First-principles data

Compound	Symmetry	Functional	Remark	Bulk modulus [GPa]	experiment
Pd3NaAg2O6	P2/m	SevenNet-0 (machine-learned potential)	-	91	-
rocksalt RbI	Fm-3m, #225	PBEsol	-	11	bulk modulus = 10.5 GPa (rock-salt)
SrMg7O8	P3m1	rigid-ion Morse (force field)	-	103	-
antiperovskite La3InO	Pm-3m	HSE06	-	71	-
PdNiGa2	P4/mmm, #123	PBEsol	-	165	-
MgLaGe2	P4/mmm	MACE-MPA-0 (machine-learned potential)	-	54	-
Sn3Si4C3	R3m, #160	PBEsol	-	90	-
Cu2Ga2TeSe3	C2, #5	PBEsol	-	66	-
La2GaSi	Pmc2_1, #26	MACE-MPA-0 (machine-learned potential)	-	51	-
IrCu3Ag2	P-3m1, #164	HSE06	-	141	-
K2HSCl	P2_1/m, #11	PBEsol	-	16	-
Sc2Ru3Ni	R-3m, #166	PBEsol	-	197	-
SrMgZnAl2	I-4m2	PBEsol	-	48	-
Zn3Cd3SeTe5	P3m1, #156	PET-MAD-S 1.6 (machine-learned potential)	-	43	-
La2O2Te	I4/mmm, #139	PET-OMAD-S (machine-learned potential)	-	67	-
K2AuH5	I4mm	PBEsol	-	15	-
AgAuBr2Cl2	P-1, #2	SevenNet-0+D3(BJ) (machine-learned potential)	-	11	-
Sc8In2AlGa	Imm2, #44	HSE06	-	74	-
TiWGe	P-62m, #189	PBEsol	-	199	-
ZnIn2SnSb4	I-42m, #121	PET-OMat-S (machine-learned potential)	-	37	-
ScPdAg	P6_3/mmc, #194	PBEsol	-	119	-
Mn2OsSi	F-43m, #216	PET-OMat-S (machine-learned potential)	not the ground state	250	-
CaMgPb	Pnma	r2SCAN	-	41	-
Cd6MgTe7	R3m, #160	PBEsol	-	40	-